DFT results

| Formula | Space group | Theory | Heat of formation [eV/atom] |
|---|---|---|---|
| CsCu2S4V | P222_1 | r2SCAN+rVV10 | -0.97 |
| Hf11Sn2N10 | P-3m1 | r2SCAN | -1.67 |
| CuF16RbSc2Zr2 | P-1 | HSE06 | -3.66 |
| CaMgSeTe | P2_1/m | r2SCAN+rVV10 | -1.64 |
| Au2BaSe4Sn | Pban | r2SCAN | -0.81 |
| LiSr4Tl12 | Im-3m | r2SCAN | -0.32 |
| AlFeNi6 | Fm-3m | r2SCAN | -0.27 |
| CaRuSb | P4/nmm | r2SCAN | -0.63 |